{"compound": "Cu2ZnSnSe2S2", "space_group": "Fmm2", "method": "DFT (r2SCAN)", "u_rms(Sn) along a at 298 K [angstrom]": 0.096, "u_rms(Sn) along b at 298 K [angstrom]": 0.094, "rms thermal displacement of Sn atoms parallel to c at 298 K [angstrom]": 0.094, "u_rms(Se) along a at 298 K [angstrom]": 0.106, "u_rms(Se) along b at 298 K [angstrom]": 0.095, "rms thermal displacement of Se atoms parallel to c at 298 K [angstrom]": 0.095}
{"compound": "CuIn2SeS3", "space_group": "P1", "method": "DFT (r2SCAN)", "u_rms(Se) along a at 298 K [angstrom]": 0.127, "u_rms(Se) along b at 298 K [angstrom]": 0.124, "rms thermal displacement of Se atoms parallel to c at 298 K [angstrom]": 0.133, "u_rms(S) along a at 298 K [angstrom]": 0.122, "u_rms(S) along b at 298 K [angstrom]": 0.133, "rms thermal displacement of S atoms parallel to c at 298 K [angstrom]": 0.119}
{"compound": "AgInSeS", "space_group": "Cc", "method": "r2SCAN+rVV10", "u_rms(Ag) along a at 298 K [angstrom]": 0.200, "u_rms(Ag) along b at 298 K [angstrom]": 0.196, "rms thermal displacement of Ag atoms parallel to c at 298 K [angstrom]": 0.200, "u_rms(In) along a at 298 K [angstrom]": 0.133, "u_rms(In) along b at 298 K [angstrom]": 0.134, "rms thermal displacement of In atoms parallel to c at 298 K [angstrom]": 0.128}
{"compound": "SrRhTeO6", "space_group": "P312", "method": "DFT (r2SCAN)", "rms thermal displacement of O atoms parallel to c at 298 K [angstrom]": 0.094, "√⟨u_⊥c²⟩ of O at 298 K [angstrom]": 0.087}
{"compound": "InSbSe", "space_group": "Cm", "method": "r2SCAN+rVV10", "u_rms(Se) along a at 298 K [angstrom]": 0.143, "u_rms(Se) along b at 298 K [angstrom]": 0.108, "rms thermal displacement of Se atoms parallel to c at 298 K [angstrom]": 0.131}
{"compound": "Cd3Te2Se", "space_group": "Cc", "method": "r2SCAN+rVV10", "u_rms(Se) along a at 298 K [angstrom]": 0.131, "u_rms(Se) along b at 298 K [angstrom]": 0.130, "rms thermal displacement of Se atoms parallel to c at 298 K [angstrom]": 0.130}
{"compound": "ZnGa4As4S", "space_group": "R3m", "method": "DFT (r2SCAN)", "rms thermal displacement of Zn atoms parallel to c at 298 K [angstrom]": 0.096, "√⟨u_⊥c²⟩ of Zn at 298 K [angstrom]": 0.114, "rms thermal displacement of Ga atoms parallel to c at 298 K [angstrom]": 0.095, "√⟨u_⊥c²⟩ of Ga at 298 K [angstrom]": 0.094, "rms thermal displacement of As atoms parallel to c at 298 K [angstrom]": 0.087, "√⟨u_⊥c²⟩ of As at 298 K [angstrom]": 0.089}
{"compound": "NiP2S6", "space_group": "C2", "method": "r2SCAN+rVV10", "u_rms(Ni) along a at 298 K [angstrom]": 0.080, "u_rms(Ni) along b at 298 K [angstrom]": 0.083, "rms thermal displacement of Ni atoms parallel to c at 298 K [angstrom]": 0.104, "u_rms(P) along a at 298 K [angstrom]": 0.085, "u_rms(P) along b at 298 K [angstrom]": 0.088, "rms thermal displacement of P atoms parallel to c at 298 K [angstrom]": 0.108}
{"compound": "Na2Ti6O13", "space_group": "C2/m", "method": "DFT (r2SCAN)", "u_rms(O) along a at 298 K [angstrom]": 0.088, "u_rms(O) along b at 298 K [angstrom]": 0.098, "rms thermal displacement of O atoms parallel to c at 298 K [angstrom]": 0.083}
{"compound": "BaAg2SnSe2S2", "space_group": "C2", "method": "r2SCAN+rVV10", "u_rms(S) along a at 298 K [angstrom]": 0.125, "u_rms(S) along b at 298 K [angstrom]": 0.118, "rms thermal displacement of S atoms parallel to c at 298 K [angstrom]": 0.114}
{"compound": "Ba2GeSi3O10", "space_group": "P21", "method": "DFT (r2SCAN)", "u_rms(Ba) along a at 298 K [angstrom]": 0.107, "u_rms(Ba) along b at 298 K [angstrom]": 0.087, "rms thermal displacement of Ba atoms parallel to c at 298 K [angstrom]": 0.094, "u_rms(Ge) along a at 298 K [angstrom]": 0.086, "u_rms(Ge) along b at 298 K [angstrom]": 0.079, "rms thermal displacement of Ge atoms parallel to c at 298 K [angstrom]": 0.076}
{"compound": "Sr2BiAlSe5", "space_group": "Cmc21", "method": "r2SCAN+rVV10", "u_rms(Sr) along a at 298 K [angstrom]": 0.094, "u_rms(Sr) along b at 298 K [angstrom]": 0.130, "rms thermal displacement of Sr atoms parallel to c at 298 K [angstrom]": 0.118, "u_rms(Bi) along a at 298 K [angstrom]": 0.093, "u_rms(Bi) along b at 298 K [angstrom]": 0.105, "rms thermal displacement of Bi atoms parallel to c at 298 K [angstrom]": 0.111}
{"compound": "Zn5TeSe4", "space_group": "R3m", "method": "DFT (r2SCAN)", "rms thermal displacement of Zn atoms parallel to c at 298 K [angstrom]": 0.116, "√⟨u_⊥c²⟩ of Zn at 298 K [angstrom]": 0.116, "rms thermal displacement of Te atoms parallel to c at 298 K [angstrom]": 0.103, "√⟨u_⊥c²⟩ of Te at 298 K [angstrom]": 0.108, "rms thermal displacement of Se atoms parallel to c at 298 K [angstrom]": 0.099, "√⟨u_⊥c²⟩ of Se at 298 K [angstrom]": 0.099}
{"compound": "AgCrP2Se6", "space_group": "C2", "method": "r2SCAN+rVV10", "u_rms(Ag) along a at 298 K [angstrom]": 0.172, "u_rms(Ag) along b at 298 K [angstrom]": 0.166, "rms thermal displacement of Ag atoms parallel to c at 298 K [angstrom]": 0.217, "u_rms(Cr) along a at 298 K [angstrom]": 0.089, "u_rms(Cr) along b at 298 K [angstrom]": 0.090, "rms thermal displacement of Cr atoms parallel to c at 298 K [angstrom]": 0.111}
{"compound": "RbBe2F5", "space_group": "C2", "method": "DFT (r2SCAN)", "u_rms(Rb) along a at 298 K [angstrom]": 0.138, "u_rms(Rb) along b at 298 K [angstrom]": 0.140, "rms thermal displacement of Rb atoms parallel to c at 298 K [angstrom]": 0.170, "u_rms(Be) along a at 298 K [angstrom]": 0.109, "u_rms(Be) along b at 298 K [angstrom]": 0.116, "rms thermal displacement of Be atoms parallel to c at 298 K [angstrom]": 0.137}
{"compound": "β-Cu2V2O7", "method": "DFT (r2SCAN)", "u_rms(Cu) along a at 298 K [angstrom]": 0.111, "u_rms(Cu) along b at 298 K [angstrom]": 0.076, "rms thermal displacement of Cu atoms parallel to c at 298 K [angstrom]": 0.075, "u_rms(V) along a at 298 K [angstrom]": 0.095, "u_rms(V) along b at 298 K [angstrom]": 0.080, "rms thermal displacement of V atoms parallel to c at 298 K [angstrom]": 0.070}
{"compound": "orthorhombic Ag2SO4", "method": "DFT (r2SCAN)", "u_rms(O) along a at 298 K [angstrom]": 0.188, "u_rms(O) along b at 298 K [angstrom]": 0.190, "rms thermal displacement of O atoms parallel to c at 298 K [angstrom]": 0.143}
{"compound": "AgGaGeO4", "space_group": "I-4", "method": "DFT (r2SCAN)", "rms thermal displacement of Ag atoms parallel to c at 298 K [angstrom]": 0.169, "√⟨u_⊥c²⟩ of Ag at 298 K [angstrom]": 0.120, "rms thermal displacement of Ga atoms parallel to c at 298 K [angstrom]": 0.097, "√⟨u_⊥c²⟩ of Ga at 298 K [angstrom]": 0.086, "rms thermal displacement of Ge atoms parallel to c at 298 K [angstrom]": 0.091, "√⟨u_⊥c²⟩ of Ge at 298 K [angstrom]": 0.088}
{"compound": "orthorhombic Lu2W3O12", "method": "DFT (r2SCAN)", "u_rms(O) along a at 298 K [angstrom]": 0.167, "u_rms(O) along b at 298 K [angstrom]": 0.170, "rms thermal displacement of O atoms parallel to c at 298 K [angstrom]": 0.164}
{"compound": "Cu2HgSnTe2S2", "space_group": "C2", "method": "r2SCAN+rVV10", "u_rms(Cu) along a at 298 K [angstrom]": 0.138, "u_rms(Cu) along b at 298 K [angstrom]": 0.137, "rms thermal displacement of Cu atoms parallel to c at 298 K [angstrom]": 0.138, "u_rms(Hg) along a at 298 K [angstrom]": 0.139, "u_rms(Hg) along b at 298 K [angstrom]": 0.153, "rms thermal displacement of Hg atoms parallel to c at 298 K [angstrom]": 0.157}
{"compound": "NbO2I", "space_group": "Pnma", "method": "r2SCAN+rVV10", "u_rms(Nb) along a at 298 K [angstrom]": 0.081, "u_rms(Nb) along b at 298 K [angstrom]": 0.063, "rms thermal displacement of Nb atoms parallel to c at 298 K [angstrom]": 0.060, "u_rms(O) along a at 298 K [angstrom]": 0.101, "u_rms(O) along b at 298 K [angstrom]": 0.087, "rms thermal displacement of O atoms parallel to c at 298 K [angstrom]": 0.095}
{"compound": "CuMoTeO6", "space_group": "P21212", "method": "r2SCAN+rVV10", "u_rms(Te) along a at 298 K [angstrom]": 0.075, "u_rms(Te) along b at 298 K [angstrom]": 0.075, "rms thermal displacement of Te atoms parallel to c at 298 K [angstrom]": 0.077, "u_rms(O) along a at 298 K [angstrom]": 0.103, "u_rms(O) along b at 298 K [angstrom]": 0.100, "rms thermal displacement of O atoms parallel to c at 298 K [angstrom]": 0.112}
{"compound": "BaLaZnNbO6", "space_group": "P1", "method": "DFT (r2SCAN)", "u_rms(Ba) along a at 298 K [angstrom]": 0.075, "u_rms(Ba) along b at 298 K [angstrom]": 0.076, "rms thermal displacement of Ba atoms parallel to c at 298 K [angstrom]": 0.075, "u_rms(La) along a at 298 K [angstrom]": 0.084, "u_rms(La) along b at 298 K [angstrom]": 0.089, "rms thermal displacement of La atoms parallel to c at 298 K [angstrom]": 0.090}
{"compound": "Cu2HgSiSeS3", "space_group": "Cm", "method": "DFT (r2SCAN)", "u_rms(S) along a at 298 K [angstrom]": 0.097, "u_rms(S) along b at 298 K [angstrom]": 0.098, "rms thermal displacement of S atoms parallel to c at 298 K [angstrom]": 0.094}